When a C dangling bond (backed by three C, a C on a Si site of the top layer) near the interface of SiO2 on the polar faces of 4H-SiC (model 4) (0.9 Å into the 4H-SiC from interface 1, the Si face, (0001), of 4H-SiC against SiO2, total charge 0, reaction: among the atoms of C• + NH3, a step that breaks Si-N and forms C-N) is calculated with r2SCAN+rVV10 (remark: one path at one site in one model; not checked against measurements), the energy of the initial state relative to the neutral dangling bond alone and NH3 in the gas is -0.03 eV.